Computed values

| Crystal | Space group | Method | Result |
|---|---|---|---|
| TaVSbTe6 | P-31c | r2SCAN+rVV10 | volume 29.6 A^3/atom |
| SnGeO | R-3m | r2SCAN+rVV10 | total magnetic moment per atom 0.00 μB/atom |
| Zr3Si (zirconium silicide) | I-4 | the RPA on formation and cohesion (on r2SCAN's orbitals) | RPA cohesive energy 6.13 eV/atom |
| Fe3Ni2CuSi12 (iron nickel copper silicide) | P4/mmm | r²SCAN | bulk modulus K 177 GPa |
| TiTaFe4SnGe | P4/mmm | r²SCAN | mass density 9.82 g/cm3; energy relative to competing phases 127 meV/atom; cohesive energy per atom 4.91 eV/atom; DOS(E_F) 0.50 per eV per atom |
| Mn7Ir5 | Pmmm | r²SCAN | magnetic anisotropy field μ₀H_K calculated self-consistently with r²SCAN 4.4 T; self-consistent r2SCAN magnetic hardness parameter 2.89; upper bound on the magnetic energy product calculated self-consistently with r²SCAN 14 kJ/m³; r2SCAN saturation magnetization μ_0M_s 0.26 T |
| Be4P2Te | P3m1 | r2SCAN+rVV10 | ΔH_f -0.28 eV/atom |
| MgB2N2 | R-3m | r²SCAN | volume 7.2 A^3/atom |